{"compound": "gaseous Hf(OMe)4(NMe3)", "method": "PBE0-D3(BJ)", "shortest Hf-O distance (centre to ligand) [Å]": 1.921, "longest Hf-O distance (centre to ligand) [Å]": 1.962, "Hf-N distance (centre to ligand) [Å]": 2.464, "intrinsic atomic orbital charge on the central Hf [e]": 1.57, "Bader charge on the central Hf [e]": 2.69}
{"compound": "gaseous [Hf(OiPr)4]2", "method": "PBE0-D3(BJ)", "shortest Hf-O distance (centre to ligand) [Å]": 1.925, "longest Hf-O distance (centre to ligand) [Å]": 2.205, "intrinsic atomic orbital charge on the central Hf [e]": 1.55, "Bader charge on the central Hf [e]": 2.71, "distance between the two central atoms [Å]": 3.513}
{"compound": "gaseous Hf(OMe)4(PH3)", "system": "name: tetramethoxo(phosphine)hafnium", "method": "ωB97X-D3(BJ)", "shortest Hf-O distance (center to ligand) [Å]": 1.935, "longest Hf-O distance (center to ligand) [Å]": 1.981, "Hf-P distance [Å]": 2.913, "smallest O-Hf-O angle [degrees]": 100, "largest O-Hf-O angle [degrees]": 116, "smallest O-Hf-P angle [degrees]": 70}